Simulation summary

When a (11-20)-oriented film of Si2TaTi (about 7 Å thick ({110} on the underlying cubic axes), with Ge for the outermost Si) is calculated with vdW-DF-cx, the net magnetic moment is 0.05 μB/atom.
We ran PBEsol on MnScSi (space group P4/nmm, tetragonal) and found that its net magnetic moment is 0.66 μB/atom.
When the (0001) surface of Ti2Pd2Sn (space group R-3m) (4.7 Å film) is calculated with HSE06, the net magnetic moment is 0.41 μB/atom.
We ran r²SCAN on the (11-20) surface of Co2PdNi4 (space group R-3m) (6.3 Å film) and found that its net magnetic moment is 1.06 μB/atom.
We ran PBEsol on the (11-20) surface of PrAlH6 (space group R-3m) (9.4 Å film) and found that its net magnetic moment is 0.25 μB/atom.
We ran PBEsol+SOC on MnAl (space group Pmma) and found that its net magnetic moment is 1.12 μB/atom.
When CoFeMnNi (space group P3m1, trigonal) is calculated with PBEsol, the net magnetic moment is 0.43 μB/atom. Experimentally, CoFeMnNi (fcc, Fm-3m) has a saturation moment per atom of 0.19 μB (as-cast, not at 0 K).
We ran r²SCAN on Cd2Ge4MnRe5 (space group Cmmm, orthorhombic) (remark: not the ground state) and found that its net magnetic moment is 0.30 μB/atom.
When a (100)-oriented SSbU surface (space group P4/nmm, tetragonal) (6.0 Å film) is calculated with PBEsol, the net magnetic moment is 0.75 μB/atom.
We ran AM05 on Ag2F8Rh (space group C2/m, monoclinic) and found that its net magnetic moment is 0.15 μB/atom.
We ran r²SCAN on MnGaAl (space group Amm2) and found that its net magnetic moment is 0.65 μB/atom.
When a (11-20)-oriented Co2Fe2Ni surface (space group R3m, rhombohedral) (4.9 Å film) is calculated with AM05, the net magnetic moment is 1.95 μB/atom.
We ran HSE06 on Co2Cu5 (space group C2/m) (remark: doubtful: the cells may be in different spin or electronic states, so their differences needn't come from the stated change) and found that its net magnetic moment is 0.54 μB/atom.
When a (10-10)-oriented Co2IrTi3 surface (space group P-3m1, trigonal) (7.3 Å film) is calculated with r²SCAN (remark: doubtful), the net magnetic moment is 0.14 μB/atom.
We ran r²SCAN on NbO8V3 (space group C2/m, monoclinic) and found that its net magnetic moment is 0.33 μB/atom.
When a (101) film of MnFe2Al3 (about 8 Å thick ({310} on the underlying cubic axes), with Cd for the outermost Al) is calculated with AM05, the net magnetic moment is 0.92 μB/atom.
We ran HSE06 on the (11-20) surface of PtPdNi2 (space group R3m) (6.7 Å film) and found that its net magnetic moment is 0.74 μB/atom.
When the (001) surface of MnAu2Ag6 (space group C2/m) (12.1 Å film) is calculated with PBEsol, the net magnetic moment is 0.49 μB/atom.
We ran PBEsol on a (110)-oriented CoMoSi surface (space group F-43m, cubic) (9.7 Å film) and found that its net magnetic moment is 0.00 μB/atom.
When the (110) surface plane of vanadium(IV) oxide(R) (12.8 Å film) is calculated with LDA, the net magnetic moment is 0.33 μB/atom.
We ran LDA on a (110)-oriented FeMo2Ta3 surface (space group P4/mmm, tetragonal) (8.9 Å film) and found that its net magnetic moment is 0.14 μB/atom.
When MnS6Te2 (space group C2/m, monoclinic) is calculated with BEEF-vdW, the net magnetic moment is 0.33 μB/atom.
We ran r2SCAN+rVV10 on Co2PtNi (space group I4/mmm) and found that its net magnetic moment is 1.26 μB/atom.
When a (100)-oriented PTeU surface (space group I4/mmm, tetragonal) (8.0 Å film) is calculated with PBEsol, the net magnetic moment is 0.26 μB/atom.